Calculated properties

Task: estimate the RPBE//rev-vdW-DF2 result for (CH3)2NNH2 adsorbed on Ru(0001) precovered with p-cymene at 0.6 molecules per nm² (1.59 nm² cell, cymene: p-cymene) (remark: the same calculation in rev-vdW-DF2 missed its lab check on clean surfaces; the clean surface's cell may differ in width).
Answer: change in adsorption energy from the clean surface (positive if weaker) 0.31 eV

Q: What does RPBE//rev-vdW-DF2 give for Mo((CH3)3CN)2(N(CH3)2)2 adsorbed on Mo(110) precovered with 5.7 CH3 per nm² (1.75 nm² of surface per periodic cell) (remark: the same calculation in rev-vdW-DF2 missed its lab check on clean surfaces; it binds differently on the clean surface)?
A: The change in adsorption energy from the clean surface (positive if weaker) is 1.00 eV.

Q: What does r²SCAN+rVV10//rev-vdW-DF2 give for Ir(acac)3 on Ir(111) precovered with 23.6 × 10¹⁴ B atoms/cm² (1.61 nm² cell, acac: acetylacetonate) (remark: the same calculation in rev-vdW-DF2 missed its lab check on clean surfaces; the search may have missed a lower arrangement of the layer; the clean surface was searched harder than the layer)?
A: The change in adsorption energy from the clean surface (positive if weaker) is 1.15 eV.

Task: estimate the RPBE//rev-vdW-DF2 result for Al(CH3)3/Rh(111) with 1.9 acac nm⁻² preadsorbed (1.57 nm² cell, acac: acetylacetonate) (remark: the same calculation in rev-vdW-DF2 missed its lab check on clean surfaces; an adsorbed state may be short-lived; the clean surface's cell may differ in width).
Answer: change in adsorption energy from the clean surface (positive if weaker) 0.76 eV